First-principles data

With PBEsol, we obtain for MgCuAl2(001) surface (Cmcm) (thickness t = 7.0 Å) an E_vac − E_F of 3.98 eV.
With PBEsol, we obtain for the (11-20) surface of Ge3C (P3m1) (9.0 Å film) an E_vac − E_F of 4.49 eV.
With PBE, we obtain for TiCoSi(010) surface (Pnma) (thickness t = 3.7 Å) an E_vac − E_F of 4.39 eV.
With PBEsol, we obtain for a thin film exposing the (001) face of W2Mo (~14 Å thick, outermost W replaced by Nb) an E_vac − E_F of 3.96 eV.
With PBE, we obtain for TiVSi4(010) surface (Amm2) (thickness t = 3.5 Å) an E_vac − E_F of 4.56 eV.
With revPBE, we obtain for a thin film exposing the (110) face of NiAl (~8 Å thick, outermost Al replaced by Pt) an E_vac − E_F of 4.94 eV.
With PBEsol+D3(BJ), we obtain for PbSiGe2(11-20) surface (R3m) (thickness t = 10.4 Å) an E_vac − E_F of 4.60 eV.
Calculations on ordered Hf0.5Ti0.5N(010) surface (Pmmn) (thickness t = 4.4 Å) with LDA yield an E_vac − E_F of 2.46 eV.